Benchmark for CdSiP2 (I-42d)

Debye temperature
- calculated, LDA: 388 K
- calculated, r2SCAN: 393 K
- calculated, optB86b-vdW: 372 K
- calculated, PBE0: 399 K
- calculated, PBEsol: 382.4 K
- calculated, vdW-DF3-opt2: 373 K
- calculated, HSE06: 397 K
- calculated, PBE: 375 K
- calculated, r2SCAN+rVV10: 387 K
- calculated, SevenNet-0 (machine-learned potential): 298 K
- calculated, LAK: 398 K
- calculated, rVV10: 373 K
- calculated, AM05: 382 K
- calculated, r2SCAN+D4: 389 K
- lab: 282 K (chalcopyrite)